We ran rev-vdW-DF2 on NbWTe4 in P-6m2 (-1% biaxial strain in the (0001) plane) and found that its strain component in the direction normal to (0001) is 0.790 %. We ran PBEsol on MoPt in P-6m2 (-2% biaxial strain in the (0001) plane) and found that its strain component in the direction normal to (0001) is 1.496 %. When CdZn2O3 in P3m1 (-2% biaxial strain in the (0001) plane) is calculated with PBE, the strain component in the direction normal to (0001) is 1.777 %. We ran PBEsol on MnTe in P63/mmc (+2.4% biaxial strain in the (0001) plane) and found that its strain component in the direction normal to (0001) is -2.014 %. We ran PBE on 4H-zinc monosulfide in P6$_{3}$mc (+1.2% biaxial strain in the (0001) plane) and found that its strain component in the direction normal to (0001) is -0.695 %. We ran PBEsol on TaNbCo6 in P-6m2 (+1.2% biaxial strain in the (0001) plane) and found that its strain component in the direction normal to (0001) is -0.716 %. When CuGe$_{2}$SnO$_{5}$ in P3m1 (+1% biaxial strain in the (0001) plane) is calculated with rev-vdW-DF2, the strain component in the direction normal to (0001) is -1.376 %. We ran PBEsol on PtFe in R-3m (-3% biaxial strain in the (0001) plane) (remark: not the ground state) and found that its strain component in the direction normal to (0001) is 1.777 %. We ran LDA on ordered Ga$_{0.5}$Al$_{0.5}$Sb in R3m (-1% biaxial strain in the (0001) plane) and found that its strain component in the direction normal to (0001) is 0.564 %. We ran PBE+D3(BJ) on TiMoSe$_{2}$Te$_{2}$ in P-6m2 (+1.6% biaxial strain in the (0001) plane) and found that its strain component in the direction normal to (0001) is -0.770 %. When Zr$_{2}$Ni$_{8}$AgGa in R3m (-2% biaxial strain in the (0001) plane) is calculated with PBE, the strain component in the direction normal to (0001) is 1.697 %. When RuNi in R-3m (+1.5% biaxial strain in the (0001) plane) is calculated with PBE, the strain component in the direction normal to (0001) is -0.875 %. When Zn$_{5}$C$_{2}$Te in P-62m (-2% biaxial strain in the (0001) plane) is calculated with PBE, the strain component in the direction normal to (0001) is 0.524 %. We ran PBEsol on ScZnAlO$_{4}$ in R3m (-3.6% biaxial strain in the (0001) plane) and found that its strain component in the direction normal to (0001) is 3.035 %. When ScBi$_{2}$GaO$_{6}$ in R-3 (-3% biaxial strain in the (0001) plane) is calculated with PBEsol, the strain component in the direction normal to (0001) is 1.847 %. We ran PBEsol on VSiC$_{2}$ in P3m1 (-1.6% biaxial strain in the (0001) plane) and found that its strain component in the direction normal to (0001) is 1.156 %. We ran PBEsol on ScBi$_{2}$FeO$_{6}$ in R3 (+0.5% biaxial strain in the (0001) plane) and found that its strain component in the direction normal to (0001) is -0.436 %. When Sc$_{2}$In$_{2}$GaN$_{5}$ in R3m (+0.75% biaxial strain in the (0001) plane) is calculated with LDA, the strain component in the direction normal to (0001) is -0.416 %. We ran r2SCAN on BaSr$_{2}$Ti$_{3}$O$_{9}$ in P-3m1 (+0.5% biaxial strain in the (0001) plane) and found that its strain component in the direction normal to (0001) is -0.284 %. We ran PBE on K$_{5}$AgS$_{3}$ in P-62m (+1% biaxial strain in the (0001) plane) and found that its strain component in the direction normal to (0001) is -0.020 %. We ran rev-vdW-DF2 on PtTe in R-3m (+1% biaxial strain in the (0001) plane) and found that its strain component in the direction normal to (0001) is -1.328 %. We ran PBE+D3(BJ) on Bi2Te3 in R-3m (+2% biaxial strain in the (0001) plane) and found that its strain component in the direction normal to (0001) is -2.221 %. When MgZnO2 in P3m1 (+0.5% biaxial strain in the (0001) plane) is calculated with LDA, the strain component in the direction normal to (0001) is -0.623 %. We ran PBEsol on CrWN$_{2}$ in P-6m2 (-0.5% biaxial strain in the (0001) plane) (remark: doubtful) and found that its strain component in the direction normal to (0001) is 0.200 %. We ran PBE on MgSiN$_{2}$ (magnesium silicon nitride) in R3m (+3% biaxial strain in the (0001) plane) and found that its strain component in the direction normal to (0001) is -0.984 %. We ran PBE+D3(BJ) on TaMoSSe$_{3}$ in P3m1 (+2% biaxial strain in the (0001) plane) and found that its strain component in the direction normal to (0001) is -0.620 %. We ran PBEsol on ordered Ga$_{0.2}$Al$_{0.8}$P in R3m (+2% biaxial strain in the (0001) plane) and found that its strain component in the direction normal to (0001) is -1.049 %. When TaWS$_{2}$Se$_{2}$ in P3m1 (-1.5% biaxial strain in the (0001) plane) is calculated with PBE+D3(BJ), the strain component in the direction normal to (0001) is 0.380 %. We ran PBE+D3(BJ) on NbPBr in P-6m2 (-1.5% biaxial strain in the (0001) plane) and found that its strain component in the direction normal to (0001) is 0.804 %. We ran r2SCAN on ordered W$_{0.125}$Mo$_{0.875}$N in P3m1 (+1% biaxial strain in the (0001) plane) and found that its strain component in the direction normal to (0001) is -0.613 %. When SnSb2Te4 in R-3m (+1.6% biaxial strain in the (0001) plane) is calculated with rev-vdW-DF2, the strain component in the direction normal to (0001) is -1.793 %. We ran r2SCAN on quartz (silicon(IV) oxide) in P3$_{2}$21 (+0.5% biaxial strain in the (0001) plane) and found that its strain component in the direction normal to (0001) is -0.152 %.